Simulation summary

## dissociation of adsorbed (CH3)2NNH2 into adsorbed CH3N(CH2)NH2 and H on the Ru(0001) surface precovered with 1.9 MeCp ligands per nm², slab cell with a surface area of 1.59 nm²
harmonic transition-state theory on r2SCAN+rVV10//rev-vdW-DF2 results
remark: the same calculation in rev-vdW-DF2 missed its lab check on clean surfaces' barriers; may be too fast, as any rise to the separated fragments isn't counted
log₁₀ of the forward rate constant k_f (s⁻¹) at 200 °C: 7.9
log₁₀ of the forward rate constant k_f (s⁻¹) at 300 °C: 8.7
log₁₀ of the forward rate constant k_f (s⁻¹) at 400 °C: 9.3

## MoBr4* + H* → MoBr3* + HBr* over Mo(110) at an H precoverage of 10.7 per nm², slab cell with a surface area of 1.12 nm²
harmonic transition-state theory on rev-vdW-DF2 results
remark: this method missed its lab check on clean surfaces' barriers; it may split as it lands; the barrier may be too high, as the path starts above the reactants' lowest state; no saddle, and the path may rise further; may be too fast, as any rise to the separated fragments isn't counted
200 °C forward rate constant per site at unit coverages, log10(k/s⁻¹): -19.9
300 °C forward rate constant per site at unit coverages, log10(k/s⁻¹): -13.9
400 °C forward rate constant per site at unit coverages, log10(k/s⁻¹): -9.7

## the reaction SiH(CH3)3* → Si(CH3)3* + H* on Ir(111) precovered with 2.5 Me-amd per nm², 1.61 nm² cell, Me-amd: N,N'-dimethylacetamidinate
harmonic transition-state theory on optB88-vdW//rev-vdW-DF2 results
remark: the same calculation in rev-vdW-DF2 missed its lab check on clean surfaces' barriers; the path may rise further; only an estimate, as no saddle converged; may be too fast, as any rise to the separated fragments isn't counted
log₁₀ of the forward rate constant k_f (s⁻¹) at 200 °C: 11.9
log₁₀ of the forward rate constant k_f (s⁻¹) at 300 °C: 12.0
log₁₀ of the forward rate constant k_f (s⁻¹) at 400 °C: 12.1
log10 of the reactive sticking probability at 300 °C, assuming no blocking by the layer: 0.0

## the reaction Rh(CH2CHCHCH2)(Cp)* → Rh(CH2CHCHCH2)* + (Cp)* on Rh(111) precovered with 7.6 CO per nm², 1.57 nm² cell
harmonic transition-state theory on rev-vdW-DF2 results
remark: this method missed its lab check on clean surfaces' barriers; an adsorbate's ring lies on the surface, and has nearly left its metal; may be too fast, as any rise to the separated fragments isn't counted
log₁₀ of the forward rate constant k_f (s⁻¹) at 200 °C: 12.0
log₁₀ of the forward rate constant k_f (s⁻¹) at 300 °C: 12.2
log₁₀ of the forward rate constant k_f (s⁻¹) at 400 °C: 12.3